Simulation summary

Within r2SCAN meta-GGA, YScHf2N4 in Imma is found to have a calculated bandgap energy of 0.00 eV.

Within HSE06 hybrid DFT, Be2PtBr8 in C2/m is found to have a calculated bandgap energy of 2.26 eV.